Formula & System & Method & Remark & Result \\
\hline
Si(100)-(2×1), with one Cl on each dimer atom & etch step Cl(g) → Cl (on the site's own Si), with the surface's Ge-Si (the named bond) parted (the first reaction of Cl• near the Si-Ge back bond of (*Ge)(*Si)SiCl2; once the site has reacted with 1 Cl2; Ge in place of one of the site's Si neighbours), 1.18 nm² cell & transition-state theory on r²SCAN+rVV10 & this method missed its lab check on barriers; another bond may react more easily; includes the strain of a crowded layer; semilocal DFT tends to lower or remove radicals' barriers; the path was followed in a higher electronic state; the saddle may be that of another motion & log10 of the unimolecular rate constant in s⁻¹ at 25 °C, adsorbed state to transition state 10.7; log10 of the unimolecular rate constant in s⁻¹ at 250 °C, adsorbed state to transition state 11.3; log10 of the unimolecular rate constant in s⁻¹ at 600 °C, adsorbed state to transition state 11.6 \\
α-cristobalite SiO2(101) with single silanols (one OH per surface Si) at 4.9 per nm² & reaction O-SiMe2(NMe2)* → O-SiHMe2* + MeN=CH2 (β-hydride elimination; following O-H* + SiMe2(NMe2)2 → O-SiMe2(NMe2)* + HNMe2; the grafted Si is bonded to one O of the surface), 1.63 nm² simulation cell & transition-state theory on ωB97M-V//r²SCAN+rVV10 & not checked against measurements & base-10 logarithm of the barrier-crossing rate constant in s⁻¹ at 100 °C -34.6; base-10 logarithm of the barrier-crossing rate constant in s⁻¹ at 200 °C -24.4; base-10 logarithm of the barrier-crossing rate constant in s⁻¹ at 300 °C -17.7; base-10 logarithm of the barrier-crossing rate constant in s⁻¹ at 400 °C -13.0 \\